Within DFT-r2SCAN, a neutral Ir vacancy in LaIr2O6 (P-31m) (27-atom cell) is found to have a density of states within about 0.4 eV of the Fermi energy of 0.474 states/eV per atom, a spin polarization around the Fermi energy of 16.04 %, a total magnetic moment per cell of 5.944 μ_B and a maximum local spin moment of 1.010 μ_B.
The (110) facet of Al₂PdPt₂Zr₃Mg (Amm2) (thickness t = 3.5 Å) was studied in r²SCAN+SOC (remark: doubtful: the gap is so narrow that the bands may be crossed or inverted), where its calculated electronic band gap equals 0.08 eV.
Within MACE-MPA-0 (machine-learned potential), a Cl substitutional on O (ClO) (site 3 of 3) in Ru₂O₅ (C2/c) (sublattice concentration 1/20) is found to have a substitutional energy of 1.38 eV.
Within DFT-r2SCAN, a neutral Pd vacancy (VPd) in PdPt₂ (I4/mmm) (27-atom simulation cell) is found to have a mean outward NN displacement Δr around the defect of -0.054 Å and a largest atomic shift in the host crystal of 0.066 Å.
A (111) film of Rb2ZrBr6 (about 12 Å thick (on the ordered crystal's own axes), with Cs for the outermost Rb) was studied in vdW-DF3-opt1, where its EA equals 3.57 eV.
Within DFT-r2SCAN, the (100) facet of AlIn₅ (Cmmm) (thickness t = 10.1 Å) (remark: doubtful) is found to have a workfunction of 3.86 eV.
Within EAM (force field), Al₃AgNi (R3m) is found to have a volume per atom of 15.7 Å^3/atom.
Within DFT-HSE06, the (112̄0) facet of Al₆Au₃Co (P3m1) (thickness t = 4.2 Å) is found to have a density of states within about 0.2 eV of the Fermi energy of 0.352 states/eV per atom.